Simulation summary

compound, system, theory, remark, "σ_xx of the identically strained bulk (x ∥ 4.89 Å in-plane lattice vector, tensile > 0) [GPa]", normal stress in the film plane at 90° to the 4.89 Å cell edge for bulk material under identical strain (compression negative) [GPa], absolute in-plane shear stress of the equally strained bulk along the 4.89 Å lattice vector [GPa], longitudinal surface stress along the 4.89 Å edge of the surface cell (negative if compressive) [N/m], "surface stress f_⊥ (perpendicular to the 4.89 Å cell edge, positive for tension) [N/m]", absolute shear surface stress along the 4.89 Å lattice vector [N/m]
"slab model of the orthorhombic Pca21 Hf₀.₅Zr₀.₅O₂ (100) surface (free-standing, 6 cation layers)", "polar c axis, alternating Hf and Zr planes, under -3% biaxial strain, clean surfaces", r2SCAN+rVV10, not checked against measurements, -12.05, -12.08, 0.02, 0.38, -0.17, 5.02